Calculated properties

Formula  Symmetry  System  measured  Theory  Remark  Result
BrClH2Sr2  P4mm, #99  -  -  HSE06 hybrid DFT  -  theoretical band gap 4.97 eV
Cl3ILiNa3  R3m, #160  biaxially strained by -1% in the (0001) plane  -  DFT (PBEsol)  -  electron effective mass m* 0.38 m_e
WS2  P63/mmc  -  band gap = 1.4 eV (bulk, indirect)  DFT-LDA  -  theoretical band gap 0.83 eV
AsBiO6Sr2  I4/m, #87  biaxially strained by -1.5% in the (001) plane  -  DFT (PBE)  -  volume 13.8 Å3/atom
SbZn  P6/mmm, #191  -  -  WC  doubtful  D(E) averaged from about 0.2 eV below to about 0.2 eV above EF 0.582 states/eV per atom; average electron speed at the Fermi level 10.78 10⁵ m/s
Ru6Si4SrZr  P6/mmm, #191  at a pressure of 4 GPa  -  DFT (PBEsol)  -  D(E) averaged from about 0.4 eV below to about 0.4 eV above EF 0.818 states/eV per atom
CdZnSi2O6  R3  +3% biaxial strain in the (0001) plane  -  GLLB-SC  -  theoretical minimum direct energy gap 5.115 eV
AuCu3O2  R-3m, #166  -  -  MACE-MPA-0 (machine-learned potential)  -  lowest ω_opt(Γ) (< 0 if imaginary) 48.30 cm^-1
CHf4N3  R-3m, #166  -  -  DFT (PBEsol)  -  D(E) averaged from about 0.2 eV below to about 0.2 eV above EF 0.266 states/eV per atom
PtS2Se4Sn2  -  two-dimensional (2D) nanosheet, isotropic in-plane strain of +3.2%  -  DFT (PBE)  -  conduction band minimum below the vacuum level 5.03 eV
AlB2N3  Fmm2, #42  -  -  MACE-MPA-0 (machine-learned potential)  doubtful: it includes the strain energy of another functional's geometry  formation energy per atom -0.99 eV/atom
zinc-blende ZnS  F-43m  -  band gap = 3.67 eV (sphalerite)  GW (G0W0@PBE)  -  theoretical band gap 3.11 eV
AlAs2Ga  P3m1, #156  -  -  HSE06@PBE  -  theoretical band gap 1.42 eV
AsF5  I4/m, #87  biaxially strained by -1.6% in the (001) plane  -  DFT-LDA  -  theoretical band gap 4.13 eV
BaO2RuS  P4/mmm, #123  -  -  DFT (PBEsol)  -  volume 15.7 Å3/atom
Fe2InP  P2_1, #4  -  -  DFT (PBEsol)  -  length of lattice vector a 4.538 Å; b-axis length 4.701 Å; unit-cell edge length c 5.093 Å; density ρ 7.894 g/cm^3; average nearest-neighbor distance ⟨dNN⟩ 2.273 Å; interaxial angle β in the conventional cell 94.59 degrees